At the DFT-r2SCAN level, a Ga atom (bonded to 4 O; 3.18 Å from the defect) at an O vacancy (charge +2; the missing O was bonded to 1 In, 1 Ga and 1 Zn; nearest metals Zn at 2.2 Å, Ga at 2.5 Å, In at 2.7 Å, Ga at 3.2 Å and In at 3.4 Å) in a-InGaZnO₄ (cooling rate 3 K/ps) (remark: such values missed their lab check; a learned potential made the glass) shows a ⁷¹Ga C_Q of 18.5 MHz and an electric-field-gradient (EFG) asymmetry η of 0.43.